First-principles data

rev-vdW-DF2 run on SnSi9 (R3m), on the lattice of GeSi9 finished: DOS within ~0.2 eV of E_F = 0.085 states/eV per atom
r²SCAN run on GeSiC (P3m1), -3% uniaxial strain along [0001], other dimensions held finished: DOS within ~0.2 eV of E_F = 0.165 states/eV per atom, E_strained − E_unstrained = 13.63 meV/atom, applied uniaxial stress (σ > 0 for tension) = -10.38 GPa
HSE run on Mg3Sc2Ru (P4/mmm) finished: DOS within ~0.2 eV of E_F = 0.352 states/eV per atom
HSE12s run on Rb2NaCaF6 (Fm-3m), at 6 GPa finished: DOS within ~0.2 eV of E_F = 1.401 states/eV per atom
HSE run on WVNbSi6 (Fmm2) finished: DOS within ~0.2 eV of E_F = 0.256 states/eV per atom
TM run on NiO2F (C2221) finished: DOS within ~0.2 eV of E_F = 0.534 states/eV per atom
GGA-PBEsol run on Zr5Mo (C2/m) finished: DOS within ~0.2 eV of E_F = 1.299 states/eV per atom, G_VRH = 39.16 GPa, VRH Young's modulus = 104.3 GPa, Poisson's ratio from the Hill-averaged bulk and shear moduli = 0.332, longitudinal sound velocity v_l (polycrystalline) = 4.611 km s⁻¹, polycrystalline shear wave velocity = 2.311 km s⁻¹
HSE run on NiRbH (Cmcm) finished: DOS within ~0.2 eV of E_F = 0.140 states/eV per atom, spin polarization near the Fermi level = -6.36 %, G_VRH = 8.07 GPa, VRH Young's modulus = 20.95 GPa, maximum spin magnetic moment on a single atom = 0.629 Bohr magnetons, Poisson's ratio from the Hill-averaged bulk and shear moduli = 0.298
r²SCAN run on Ag3BiS4 (I-42m), on the lattice of Ag3BiSe4 finished: DOS within ~0.2 eV of E_F = 0.396 states/eV per atom
GGA-PBEsol run on Cu2Nb3 (I4/mmm), on the lattice of V3Cu2 finished: DOS within ~0.2 eV of E_F = 0.620 states/eV per atom, Drude plasma energy ħω_p averaged over directions = 6.184 eV, in-plane Drude plasma frequency = 6.500 eV, bulk resistivity × MFP, directional mean = 7.864 10⁻¹⁶ Ω m², resistivity–mean free path product in the basal plane = 7.120 10⁻¹⁶ Ω m², (ρλ)_c = 9.939 10⁻¹⁶ Ω m²
r2SCAN+D4 run on AgSrO2 (P4/mmm) finished: DOS within ~0.2 eV of E_F = 0.152 states/eV per atom, mean carrier speed at the Fermi energy = 8.434 10⁵ m/s
r²SCAN run on Ag2SnSTe2 (P3m1) finished: DOS within ~0.2 eV of E_F = 0.597 states/eV per atom